[DFT-PBEsol] La2Pd4AuSb3 (C222), Cd substituting for Sb (4-fold site), 1 in 9: substitutional energy = 0.98 eV
[DFT-r2SCAN] LaYTl₂S₄ (P2/m), As at the S position (next to 2 La, 3 Tl and 1 Y), 1 in every 16 substituted: lattice parameter a = 7.220 Å, b-axis lattice constant = 4.158 Å, unit cell dimension c = 7.816 Å, mean dopant–neighbour distance over the 6 closest atoms = 3.029 Å, relative change in volume per atom = 0.255 %